DFT results

* TiSi2 (space group Fddd, no. 70), interstitial H atom, another low-energy site, H with 2 Si and 2 Ti neighbors, 1.50 Å from the nearest ideal Si lattice position: RPBE on rescaled r²SCAN geometries (remark: not checked against measurements) energy above the r2SCAN ground-state configuration (H coordinated by 2 Si and 2 Ti, ZPE not included) 0.09 eV